Calculated properties

RuCuZn2, (110) thin film, about 8 Å thick, with Ni for the outermost Cu by DFT-HSE06 -> theoretical band gap 0.00 eV
Si2GeSn in Fmm2, No. 42, (010)-oriented surface, 19.4 Å film, hydrogen-capped by DFT-HSE06 -> theoretical band gap 0.80 eV
SrCo2O3 in Cmmm, No. 65 by DFT-r2SCAN -> theoretical band gap 0.00 eV
CsRbIn2O2 in Cm, No. 8, (010)-oriented surface, 7.1 Å film by DFT-HSE06 (remark: doubtful: the cells may differ in a second way, such as a distortion that only some of them made, so their differences needn't come from the stated change) -> theoretical band gap 1.60 eV
CsMo3S3 in P63/m, No. 176, (0001)-oriented surface, 8.8 Å film by HISS+SOC (remark: doubtful: the gap is so narrow that the bands may be crossed or inverted) -> theoretical band gap 0.14 eV
ZnCd2HgTe4 in P-42m, No. 111 by DFT-r2SCAN -> theoretical band gap 0.75 eV
PtGeSb in P21/c, No. 14, (001)-oriented surface, 5.8 Å film by DFT-HSE06 -> theoretical band gap 0.00 eV
MgHg3SeTe3 in Pmm2, No. 25 by PBEsol+D3(BJ) -> theoretical band gap 0.00 eV